PBEsol predicts that Ti2Mo2Ru (I4/mmm) has a bulk modulus of 222 GPa.
TM gives Ti4FeAu3 (P4/mmm) a density of states N(E) averaged over approximately EF ± 0.2 eV of 1.116 states/eV per atom.
HSE06 gives Mg₂Cd₃Se₃Te₂ (R3m, rhombohedral) ((101̄0) in-plane biaxial strain of -3%) a theoretical lowest direct bandgap of 1.136 eV.
PBEsol predicts that BaCuCrF₆ (C2, monoclinic) has a V/N of 15.8 Å³ per atom.
PBEsol gives Mo3Co3Cu (R3m) (at 4 GPa) a lattice parameter a of 2.624 angstrom, a lattice parameter c of 44.28 angstrom, a crystallographic density Dx of 9.964 g/cm^3, a mean nearest-neighbour (NN) spacing of 2.531 angstrom, a distance from molybdenum to the closest atom in its first coordination shell of 2.528 angstrom and a maximum distance from Mo to its first-shell neighbors of 2.919 angstrom.
r2SCAN gives In5Ga2P6As (R3m) a hole effective mass mh* harmonically averaged over directions of 0.219 m_0.
r2SCAN gives CaNbB4 (P6/mmm) a bulk modulus of 193 GPa.
PET-OMat-S (machine-learned potential) predicts that W2CoNiSi2 (R-3m) has a V/N of 14.8 Å³ per atom.